First-principles data

According to scalar-relativistic r2SCAN, an isolated system of one neutral germanium atom and one neutral antimony atom (spin treatment: unrestricted, state: lowest found) has a ⟨S²⟩ at 1.3 Å of 0.75, a ⟨S²⟩ at 1.4 Å of 0.76, a ⟨S²⟩ at 1.5 Å of 0.76, a ⟨S²⟩ at 1.6 Å of 0.76, a ⟨S²⟩ at 1.8 Å of 0.76 and a ⟨S²⟩ at 2 Å of 0.76.
At the scalar-relativistic r2SCAN level, an isolated system of one neutral calcium atom and one neutral krypton atom (spin treatment: unrestricted, state: lowest found) shows a ⟨S²⟩ at 0.6 Å of 0.00, a ⟨S²⟩ at 0.7 Å of 0.00, a ⟨S²⟩ at 0.8 Å of 0.00, a ⟨S²⟩ at 0.9 Å of 0.00, a ⟨S²⟩ at 1 Å of 6.00 and a ⟨S²⟩ at 1.1 Å of 6.00.
At the scalar-relativistic r2SCAN level, an isolated system of one neutral aluminum atom and one neutral argon atom (spin treatment: unrestricted, state: lowest found) shows a ⟨S²⟩ at 2.6 Å of 0.76, a ⟨S²⟩ at 2.8 Å of 0.76, a ⟨S²⟩ at 3 Å of 0.76 and a ⟨S²⟩ at 3.25 Å of 0.76.
According to scalar-relativistic r2SCAN, an isolated system of one neutral germanium atom and one neutral selenium atom (spin treatment: unrestricted, state: lowest found) has a ⟨S²⟩ at 0.25 Å of 0.00, a ⟨S²⟩ at 0.3 Å of 2.00, a ⟨S²⟩ at 0.35 Å of 2.01, a ⟨S²⟩ at 0.4 Å of 2.01, a ⟨S²⟩ at 0.45 Å of 2.00 and a ⟨S²⟩ at 0.5 Å of 2.00.
At the scalar-relativistic r2SCAN level, an isolated system of one neutral magnesium atom and one neutral cobalt atom (spin treatment: unrestricted, state: lowest found) shows a ⟨S²⟩ at 1.6 Å of 1.29, a ⟨S²⟩ at 1.8 Å of 3.81, a ⟨S²⟩ at 2 Å of 3.82 and a ⟨S²⟩ at 2.2 Å of 3.83.
According to scalar-relativistic r2SCAN, an isolated pair of neutral S and Ni atoms (lowest electronic state found, spin-unrestricted) has a ⟨S²⟩ at 0.2 Å of 0.60, a ⟨S²⟩ at 0.25 Å of 0.00, a ⟨S²⟩ at 0.3 Å of 6.01, a ⟨S²⟩ at 0.35 Å of 0.00, a ⟨S²⟩ at 0.4 Å of 0.00 and a ⟨S²⟩ at 0.45 Å of 0.00.
At the scalar-relativistic r2SCAN level, an isolated system of one neutral sodium atom and one neutral zinc atom (spin treatment: unrestricted, state: lowest found) shows a ⟨S²⟩ at 0.45 Å of 0.75, a ⟨S²⟩ at 0.5 Å of 3.75, a ⟨S²⟩ at 0.6 Å of 3.75, a ⟨S²⟩ at 0.7 Å of 3.76, a ⟨S²⟩ at 0.8 Å of 3.75 and a ⟨S²⟩ at 0.9 Å of 0.79.
According to scalar-relativistic r2SCAN, an isolated system of one neutral beryllium atom and one neutral cobalt atom (spin treatment: unrestricted, state: lowest found) has a ⟨S²⟩ at 0.8 Å of 0.75, a ⟨S²⟩ at 0.9 Å of 0.76, a ⟨S²⟩ at 1 Å of 0.76, a ⟨S²⟩ at 1.1 Å of 0.77, a ⟨S²⟩ at 1.2 Å of 0.78 and a ⟨S²⟩ at 1.3 Å of 0.81.
According to scalar-relativistic r2SCAN, an isolated system of one neutral argon atom and one neutral tungsten atom (spin treatment: unrestricted, state: lowest found) has a ⟨S²⟩ at 2.2 Å of 12.01, a ⟨S²⟩ at 2.4 Å of 12.01, a ⟨S²⟩ at 2.6 Å of 12.01, a ⟨S²⟩ at 2.8 Å of 12.01, a ⟨S²⟩ at 3 Å of 12 and a ⟨S²⟩ at 3.25 Å of 12.
According to scalar-relativistic r2SCAN, an isolated pair of neutral Cl and Cd atoms (lowest electronic state found, spin-unrestricted) (remark: the basis may hold a barely bound electron too tightly) has a ⟨S²⟩ at 0.45 Å of 0.75.
According to scalar-relativistic r2SCAN, an isolated system of one neutral phosphorus atom and one neutral rhodium atom (spin treatment: unrestricted, state: lowest found) has a ⟨S²⟩ at 0.2 Å of 0.00, a ⟨S²⟩ at 0.25 Å of 0.00, a ⟨S²⟩ at 0.3 Å of 0.00, a ⟨S²⟩ at 0.35 Å of 2.02, a ⟨S²⟩ at 0.4 Å of 2.02 and a ⟨S²⟩ at 0.45 Å of 2.02.
According to scalar-relativistic r2SCAN, an isolated system of one neutral beryllium atom and one neutral boron atom (spin treatment: unrestricted, state: lowest found) has a ⟨S²⟩ at 0.05 Å of 0.75, a ⟨S²⟩ at 0.07 Å of 0.75, a ⟨S²⟩ at 0.1 Å of 0.75, a ⟨S²⟩ at 0.125 Å of 0.75, a ⟨S²⟩ at 0.15 Å of 0.75 and a ⟨S²⟩ at 0.2 Å of 0.76.